Computed values

CsN₃ (caesium azide) (space group R3̄m, #166) / SG4 / V/N: 28 Å^3/atom